PbAt2 (space group R-3m), sheet, 3 layers / HSE06 / ionization energy 6.11 eV
Cd1 S1 Te3 Zn3 (space group Cm) / Stillinger-Weber (force field) / volume 27.5 Å³ per atom
I6 K1 Mn1 Sb1 (space group P312), neutral Sb_I center, 27-atom supercell / r2SCAN (remark: doubtful: the run may have ended in a false, metastable or unconverged electronic or spin state) / net magnetic moment of the simulation cell (spin only) 15 μ_B
C2 In1 S1 Sc4 (space group P-6m2), (11-20) facet, 5.0-Å-thick slab / HISS / calculated band gap 0.00 eV
Au4 In2 Sb1 (space group P2_1/m), neutral In_i center, 28-atom supercell / r2SCAN / density of electronic states g(E) within roughly 0.4 eV on either side of the Fermi level 0.369 states/eV per atom
Fr1 Li1 Mg1 Te2 (space group I-4m2), neutral Mg_Li center, vs. pure elements, 25 atoms/cell / HSE06 (remark: doubtful: it includes the strain energy of another functional's geometry) / defect formation enthalpy ΔHf 2.04 eV
Ta5 W4 (space group I4/mmm), (110) facet, 6.8-Å-thick slab / HSE06 / workfunction 4.95 eV
Ba2CaRuO6 (space group Fm-3m), (110) surface, 8.8 Å film / r2SCAN (remark: not the ground state) / density of electronic states g(E) within roughly 0.2 eV on either side of the Fermi level 0.177 states/eV per atom / spin polarisation near the Fermi level 100 % / largest atomic spin magnetic moment 1.718 μ_B
H6 K2 Mn1 (space group Fm-3m), (110) facet, 11.4-Å-thick slab / HSE06 / slab thickness between the outermost nuclei 10.69 angstrom / closest atom–atom distance 1.635 angstrom
Hf1 S8 Sn3 (space group R-3m) / PBEsol (remark: doubtful) / direction-averaged optical dielectric constant 8.473 / isotropically averaged refractive index n(λ → ∞) 2.911
Ca2 Pd3 Sb2 (space group C2/m), (100) facet, 9.9-Å-thick slab / optB88-vdW (remark: doubtful: it includes the strain energy of another functional's geometry) / γ_surf 0.86 J m-2
In2 Mg5 Sn2 (space group C2/m) / r2SCAN / unit cell dimension a 15.83 angstrom / lattice parameter b 4.502 angstrom / cell length c 6.186 angstrom / density ρ 4.502 g/cm^3 / ⟨dNN⟩ 3.035 angstrom / interaxial angle β in the conventional cell 99.88 °